* gold (Au) [Fm-3m, cubic], freestanding (111) thin film (t = 0.71 nm), 3 atomic layers, with 6.8 Cl atoms/nm² adsorbed in an ordered layer on the top face, 300 K, current along [10-1]: PBEsol on rescaled r2SCAN geometries (remark: not checked against measurements; the adsorbed atoms are so close that they probably repel and overlap) ballistic conductance per width (Fermi level shifted by -0.2 eV) 5.99 G₀/nm, ballistic conductance per width (Fermi level shifted by -0.1 eV) 6.34 G₀/nm, ballistic conductance per width (Fermi level shifted by +0.1 eV) 5.76 G₀/nm, ballistic conductance per width (Fermi level shifted by +0.2 eV) 5.67 G₀/nm
* amorphous In-Ga oxide (In:Ga = 1:5), O atom (bonded to 3 Ga; 2.81 Å from the defect) at an O vacancy (charge 0; the missing O was bonded to 2 In and 2 Ga; nearest metals Ga at 1.0 Å, Ga at 2.2 Å, In at 2.2 Å, In at 2.8 Å and Ga at 3.2 Å): LAK on r2SCAN geometries (remark: such values missed their lab check; a learned potential made the glass) quadrupole coupling C_Q of ¹⁷O 6.36 MHz
* Al2AsSb [P-4m2, tetragonal], S incorporated on the As sublattice, an ordered alloy: r2SCAN+rVV10 Bader charge of the S atom (defect charge +1) -1.66 e
* amorphous In-Ga-O with In:Ga = 1:1, O atom (neighbours Ga at 1.87 Å (which has 4 O), Ga at 2.00 Å (5 O), In at 2.11 Å (4 O), In at 2.56 Å (5 O)), defect-free, quenched sample 5, 1 eV broadening, energy scale calibrated to ZnO's measured peak: r2SCAN with half a core hole (remark: such values missed their lab check; a learned potential made the glass) onset of the O K-edge absorption (where the cross-section reaches 0.25 Mb) 531.63 eV, centroid of the O K-edge absorption (over 528 to 548 eV) 538.90 eV, peak energy of the O K-edge absorption (1st of 3 peaks) 534.3 eV, peak energy of the O K-edge absorption (2nd of 3 peaks) 536.5 eV, peak energy of the O K-edge absorption (3rd of 3 peaks) 538.9 eV
* lone Ir adatom on biaxially stretched single-layer WSe2 (3% tensile strain): DFT-PBEsol (remark: the same calculation in r2SCAN+rVV10 missed its lab check on barriers) hopping diffusion barrier in the easiest direction 1.605 eV
* gas-phase dissociative electron attachment e⁻ + AlCl2(Me-amd) → AlCl(Me-amd) + Cl⁻, Me-amd: N,N'-dimethylacetamidinato: CCSD(T)//ωB97X-D3(BJ) (remark: not checked against measurements) thermochemical threshold energy at 0 K 1.83 eV
* reaction Al(N(CH3)2)3Cl* → Al(N(CH3)2)2Cl* + N(CH3)2* on Al/Cu-terminated η2-CuAl(001) (axes b < c < a): optB88-vdW//rev-vdW-DF2 (remark: the same calculation in rev-vdW-DF2 missed its lab check; DFT didn't follow the whole path) activation barrier from the adsorbed reactant 0.83 eV
* amorphous Ga-Zn-O with Ga:Zn = 1:1, O atom (bonded to 1 Ga and 2 Zn at 1.85 to 1.92 Å), defect-free, quenched sample 6: DFT-r2SCAN (remark: such values missed their lab check; a learned potential made the glass) quadrupole coupling C_Q of ¹⁷O 5.24 MHz, field-gradient asymmetry η 0.51
* 1L-NbOCl2 in the NbOI2-type phase, at +4% strain along the halogen-bridged axis with the other axis held, relaxed from a polar start: DFT-PBEsol (remark: not checked against measurements) lattice constant along the metal-oxygen chain axis 3.868 Å, lattice constant along the halogen-bridged axis 6.916 Å, thickness between its outer atomic planes 3.82 Å, metal dimerization (long minus short metal-metal distance across the halogen bridges) 0.900 Å, in-plane 2D polarization 135 pC/m, effective charge of a metal atom over its polar displacement 10.1 e
* Mo [Im-3m], free-standing 1.18 nm thick (111) film, 13 atomic layers, with 5.8 H atoms/nm² adsorbed in an ordered layer on the top face, 300 K, current along [10-1]: RPBE on rescaled r2SCAN geometries (remark: not checked against measurements) ballistic conductance per width 6.67 G₀/nm, ballistic conductance per cross-sectional area 0.434 ×10¹⁵ S/m², ratio to the bulk's ballistic conductance per area 0.371, ratio to the bulk's conductivity (at the same constant relaxation time) 0.107, ratio to the clean film's ballistic conductance (along the same crystal direction) 0.859
* SiH3CH3 on Co/Si-terminated CoSi(100) at an EtCp precoverage of 1.9 per nm², 1.56 nm² cell: optB88-vdW//rev-vdW-DF2 (remark: the same calculation in rev-vdW-DF2 missed its lab check on clean surfaces; it may split as it lands; the clean surface's cell may differ in width) change in adsorption energy from the clean surface (positive if weaker) -0.03 eV
* first intermediate in the aqueous cleavage of the Si-Si bond of Si(OH)3-SiH(SiH3)2 (a cluster model of silicon) by HF, 3 further explicit waters, etchant at 1 mol/L, associative path; at this point: adduct: ωB97M-V/SMD//B3LYP-D4 Si-Si Wiberg bond order (bond to the leaving group) 0.85, intrinsic atomic orbital charge on the central Si 1.59 e, intrinsic atomic orbital charge on the leaving Si -0.09 e, Si-F Wiberg bond order (new bond) 0.45
* monoclinic HfO2(001) after fluorination, with 7.6 F atoms/nm² in bridge sites, O atom (in C5HF6O2; bonded to C, and to Hf of the surface; one of 2 alike) of reacted hexafluoroacetylacetone (enol) (split into C5HF6O2 (on Hf) and H (on O)), coverage 0.95 per nm²: HSE06 ΔSCF on r2SCAN+rVV10 geometries (remark: not checked against measurements; one of several forms of this termination; the surface is metastable, as it has a lower form; other products may be lower) core-level O 1s binding-energy shift (relative to O bonded to C in gaseous Hhfac) -1.07 eV
* gas-phase protolysis Ir(acac)(cod) + CH3CH(CH3)OH → Ir(CH3CH(CH3)O)(cod) + Hacac, Hacac: acetylacetone (enol), acac: acetylacetonate, cod: 1,5-cyclooctadiene: ωB97X-D3(BJ) Ir-O distance (reacting bond in the first reactant) 2.06 Å, Ir-O Mayer bond order (reacting bond in the first reactant) 0.87, Hirshfeld charge on the Ir in the first reactant 0.20 e, H-O distance (reacting bond in the second reactant) 0.96 Å, H-O Mayer bond order (reacting bond in the second reactant) 0.98
* (2×1)-reconstructed Si(100) surface with one H per dimer atom, to which 2.5 HF per nm² are then added, recoil ejection of H from the surface, kick along the outward normal to the H atom, which has 1 H-Si bond to the surface and lies 0.31 Å below the highest atom, 1.18 nm² cell at 0 K: r2SCAN molecular dynamics (remark: this method missed its lab check on differences between elements' cohesive energies; from the kinematics of one elastic head-on hit from behind, so not a sputtering threshold) minimum He ion energy to give the threshold recoil 5.62 eV, minimum Ne ion energy to give the threshold recoil 19.9 eV, minimum Ar ion energy to give the threshold recoil 37.6 eV, minimum Kr ion energy to give the threshold recoil 76.9 eV, minimum Xe ion energy to give the threshold recoil 119 eV, minimum electron energy to give the threshold recoil 1.66 keV
* low-density amorphous InGaZnO4 (5.53 g/cm³), In atom (bonded to 6 O; 3.21 Å from the defect) at an O vacancy with one H 2.2 Å away (charge -1; as H on metal; the missing O was bonded to 2 In and 1 Ga; the metals nearest to the vacant site are In at 1.4 Å, In at 1.9 Å, Ga at 2.9 Å, Zn at 3.0 Å and Ga at 3.1 Å): HSE06 on r2SCAN geometries (remark: such values missed their lab check, which had only other elements; a learned potential made the glass; it may ionize in a larger cell; metals trap two of the electrons, and in HSE06 such forms are almost never as stable as charge +1) quadrupole coupling C_Q of ¹¹⁵In 279 MHz
* V_Si near the HfSiO4/Si(001) interface, 4.6 Å into the Si from interface 1, the upper (001) face of Si against HfSiO4, at a site bonded to 4 Si: DFT-HSE06 (remark: one site in one model; this method missed its lab check) isotropic Si-29 hyperfine coupling of the atom with the most spin (charge state +1) -249.7 MHz
* clean rutile SnO2(110) slab, ordered monolayer of the sulfonic acid C12H26O3S (R-SO3H → RSO3* + H*, R = dodecyl, H* on a surface anion), 3.11 molecules per nm², 2 per cell: rev-vdW-DF2 (remark: sensitive to the slab's thickness) number of gauche bonds in the tails 0 per cell, mean number of bonds to the surface 1.5 per molecule, mean bond length from the molecule's O to the surface's Sn 2.17 Å
* an O vacancy near the interface of amorphous Al2O3 on amorphous SiO2, 0.5 Å into the amorphous SiO2 from interface 1: DFT-HSE06 (remark: one site in one model; a lower state of another sort isn't counted; this method missed its lab check) transition level above valence band of amorphous Al2O3 (+2/0) 2.06 eV
* CH3CH(CH3)O(ads) → CH3C(CH3)O(ads) + H(ads) on the Co(0001) surface: RPBE//rev-vdW-DF2 (remark: not checked against measurements) reaction energy (each species adsorbed separately) 0.58 eV
* Al3Ru2 [I4/mmm, tetragonal], vacancy-mediated Pt diffusion, on Ru's site, paired with a vacancy of Ru: PBEsol on r2SCAN geometries (remark: not checked against measurements) solute-vacancy binding energy (positive if they attract) 0.18 eV
* Cu substituting for Co at the coincidence interface of B20 CoSi(001) with O-terminated α-quartz SiO2(0001), one solute atom per 1.54 nm², matched at 8:7 surface cells, rotated by 0°, SiO2 strained by 2.9% and 1.8%: DFT-PBEsol (remark: not checked against measurements; an idealized interface, with no sites tried inside the SiO2; the partner has distorted; the host has moments that may be an artifact; the interface was relaxed in a higher electronic state) segregation energy from a substitutional site in bulk CoSi (negative if bound) (most stable site) -1.60 eV
* Zn-Ti co-doped h-BN-like GaN (16.7% Zn, 16.7% Ti of cation sites), constrained to be planar, clamped to the wurtzite phase's (0001) plane at 0% biaxial strain, one quasi-random Ga32Zn8Ti8N48 cell: DFT-PBEsol (remark: not checked against measurements) lattice constant a 3.211 Å, lattice constant c 4.925 Å
* gallium nitride (GaN), defect pair of Mn incorporated on the Ga sublattice and Ge incorporated on the Ga sublattice, charge 0, spin 5/2, about C1 symmetry, nucleus: Ga with 4 N at 1.90 to 1.96 Å, 3.18 Å from the atom with the most spin: DFT-HSE06 (remark: the isotropic part lacks core polarization) principal ⁶⁹Ga hyperfine value (smallest in size) 7.93 MHz, principal ⁶⁹Ga hyperfine value (middle in size) 8.78 MHz, principal ⁶⁹Ga hyperfine value (largest in size) 10.1 MHz
* SrTiO3 with an amorphous structure, reaction Sr-O + HF → Sr-F + H-O of one molecule with one Sr-O bond, at one 2.65 Å bond picked as typical, with the attacked Sr bonded to 7 O, and the leaving O to 1 Ti and 3 Sr at angles of 101°, 116° and 125° to the bond: r2SCAN+rVV10 (remark: this method missed its lab check on reaction energies; a learned potential made the glass; other bonds change too; the search is unsure in glasses with a metal; the molecule falls apart with no barrier) reaction energy (from the free gas and the empty glass, negative if favourable) -1.07 eV
* near-interface N–H complex (N on the Si site) in Si4O5N2/Si(001), 2.1 Å into the Si from interface 1: HISS (remark: one site in one model; one charge is only metastable; the defect moves or rebonds away from this site; its rebonding leaves an atom further out short of a bond; its depth differs with its charge; the same calculation in HSE06 missed its lab check) transition level above valence band of Si (-1/-2) 1.79 eV
* amorphous 1:4:1 indium-gallium-zinc oxide, H atom (of a hydroxyl; nearest O at 0.993 and 1.61 Å; its O has Ga at 1.84 Å (which has 5 O), Zn at 1.93 Å (4 O)) at interstitial H (charge +1; as a hydroxyl; nearest metals Zn at 2.5 Å, Ga at 2.5 Å, Ga at 2.6 Å, Zn at 2.6 Å and Ga at 2.7 Å): LAK on r2SCAN geometries (remark: such values missed their lab check, which had only other elements; a learned potential made the glass) quadrupole coupling C_Q of ²H 0.197 MHz, field-gradient asymmetry η 0.10
* AlOs [Pm-3m, cubic], one Br atom captured by the Al monovacancy, Br next to 8 Os and 6 Al, including the vacancy's formation, Br taken from HBr with release of H2, removed Al referred to the pure element: RPBE on rescaled r2SCAN geometries (remark: not checked against measurements) solution energy (without zero-point energy) 5.90 eV, solution energy (with zero-point energy from r2SCAN) 5.90 eV
* bare (111)-oriented iridium surface, ordered monolayer of the alcohol C18H38O (R-OH → RO* + ½ H2, R = octadecyl), 5.24 molecules per nm², 1 per cell: rev-vdW-DF2 (remark: this kind of calculation missed its lab check; such tilts were far too large) tilt of the tails from the surface normal 2 degrees
* [Pd(C5H7O2)(OH)(H2O)](aq), square planar, singlet, ligand bound by 2 carbonyl O; ligand, in any protonation state: acetylacetonate: ωB97M-V/SMD//B3LYP-D4 with no outer waters HOMO energy -8.827 eV, LUMO energy (may be a diffuse state) 0.441 eV, continuum solvation energy -82.0 kJ/mol, dipole moment 6.85 D
* gaseous InCl(OH), name: chloro(hydroxo)indium: G0W0@ωB97X-D3(BJ)//ωB97X-D3(BJ) (remark: not checked against measurements) binding energy of occupied level 13 (counted from the highest, with levels of like energy grouped) 30.1 eV
* amorphous Ga-Zn-O with Ga:Zn = 5:1, O atom (bonded to 2 Ga and 1 Zn; 2.81 Å from the defect) at interstitial H (charge -1; as H on metal; nearest metals Ga at 1.5 Å, Zn at 2.1 Å, Ga at 2.5 Å, Ga at 2.8 Å and Ga at 2.9 Å): DFT-r2SCAN (remark: such values missed their lab check; a learned potential made the glass; usually not the lowest form at this charge) quadrupole coupling C_Q of ¹⁷O 5.96 MHz, field-gradient asymmetry η 0.10